Calculations on the Ca$_\text{Si}$ defect in 4H-SiC (P6$_3$mc) (4H polytype, charge +1, spin 3/2, on the quasi-cubic site of Si, about Cs symmetry, nucleus: Ca with 5 C at 2.24 to 2.98 Å, part of the defect, 2.25 Å from the atom with the most spin) with HSE06 hybrid DFT (remark: a state with opposed spins is lower; the ground state is unsure; the isotropic part lacks core polarization) yield a smallest-magnitude principal value of the ⁴³Ca hyperfine tensor of 4.97 MHz, an intermediate-magnitude principal value of the ⁴³Ca hyperfine tensor of 5.28 MHz and a principal ⁴³Ca hyperfine coupling largest in magnitude of 6.73 MHz.